Computed values

formula  case  functional  result
first transition state in the aqueous cleavage of the Si-O bond of SiF2-O in the ring SiF2O(SiH2O)2 (a cluster model of strained SiO2) by acid hydrolysis with H3O⁺  3 further explicit waters, etchant at 1 mol/L, associative path; at this point: Si-O forms  B3LYP-D4/C-PCM  Si–O distance to the leaving group 1.624 Å; imaginary frequency magnitude 127 cm-1; internuclear distance of the nascent Si–O bond 2.268 Å; angle between the incoming and leaving groups at the reaction center 82 deg
the first intermediate in the aqueous cleavage of the Si-O bond of SiF3-OSi(OH)2F (a cluster model of SiO2) by HF with H3O⁺  3 further explicit waters, etchant at 1 mol/L, its parts already together, associative path; at this point: adduct  B3LYP-D4/C-PCM  Si–O distance to the leaving group 1.648 Å
third intermediate in the aqueous cleavage of the Si-O bond of Si(OSiH3)F2-OSiH3 (a cluster model of SiO2) by H2F3⁻  3 further explicit waters, etchant at 1 mol/L, associative path; at this point: adduct  B3LYP-D4/C-PCM  Si–O distance to the leaving group 1.905 Å
the gas-phase protolysis SiHCl3 + H2O2 → SiHCl2OOH + HCl  -  ωB97X-D3(BJ)  r_Si–O (new bond in product 1) 1.66 Å; Si–O Mayer bond order in the first product (new bond) 1.22; net atomic charge of Si in the first product by Hirshfeld partitioning 0.39 e; distance between the newly bonded H and Cl atoms in the second product 1.28 Å; second-product Mayer bond order for the newly created H–Cl bond 0.99
third transition state in the aqueous cleavage of the Si-O bond of Si(OH)2-O in the ring Si(OH)2O(SiH2O)4 (a cluster model of SiO2) by acid hydrolysis with H3O⁺  3 further explicit waters, etchant at 1 mol/L, associative path; at this point: Si-O breaks and 2 H transfers  B3LYP-D4/C-PCM  Si–O distance to the leaving group 2.004 Å; imaginary frequency magnitude 532 cm-1
fourth transition state in the aqueous cleavage of the Si-O bond of Si(OSi(OH)3)(OH)2-OSi(OH)3 (a cluster model of SiO2) by HF with H3O⁺  3 further explicit waters, etchant at 1 mol/L, its parts already together, associative path; at this point: Si-O breaks  B3LYP-D4/C-PCM  Si–O distance to the leaving group 2.231 Å; imaginary frequency magnitude 102 cm-1
first intermediate in the aqueous cleavage of the Si-O bond of SiH2(OSiH3)-OSiH3 (a cluster model of hydrogen silsesquioxane) by H3PO4  3 further explicit waters, etchant at 1 mol/L, associative path; at this point: adduct  B3LYP-D4/C-PCM  Si–O distance to the leaving group 1.758 Å
first transition state in the aqueous cleavage of the Si-O bond of Si(OSiH3)(CH3)2-OSiH3 (a cluster model of a low-k organosilicate) by acid hydrolysis with H3O⁺  3 further explicit waters, etchant at 1 mol/L, associative path; at this point: Si-O forms and H transfer  B3LYP-D4/C-PCM  Si–O distance to the leaving group 1.830 Å; imaginary frequency magnitude 157 cm-1; internuclear distance of the nascent Si–O bond 2.273 Å; angle between the incoming and leaving groups at the reaction center 173 deg
the second intermediate in the aqueous cleavage of the Si-O bond of Si(OSiH3)(OH)2-OSiH3 (a cluster model of SiO2) by HF with H3PO4  3 further explicit waters, etchant at 1 mol/L, its parts already together, associative path; at this point: adduct  B3LYP-D4/C-PCM  Si–O distance to the leaving group 1.887 Å; silicon–fluorine distance in the new bond 1.700 Å; angle of the new bond relative to the bond to the leaving group 178 deg
the first intermediate in the aqueous cleavage of the Si-O bond of SiF3-OSiH3 (a cluster model of SiO2) by two HF  3 further explicit waters, etchant at 1 mol/L, its parts already together, associative path; at this point: adduct  B3LYP-D4/C-PCM  Si–O distance to the leaving group 1.659 Å
second transition state in the aqueous cleavage of the Si-O bond of Si(OSi(OH)3)2F-OSi(OH)3 (a cluster model of SiO2) by acid hydrolysis with H3O⁺  3 further explicit waters, etchant at 1 mol/L, associative path; at this point: H transfer  B3LYP-D4/C-PCM  Si–O distance to the leaving group 1.848 Å; imaginary frequency magnitude 508 cm-1
the first intermediate in the aqueous cleavage of the Si-O bond of Si(OSi(OH)3)F2-OSi(OH)3 (a cluster model of SiO2) by HF with H3O⁺  3 further explicit waters, etchant at 1 mol/L, its parts already together, associative path; at this point: adduct  B3LYP-D4/C-PCM  Si–O distance to the leaving group 1.648 Å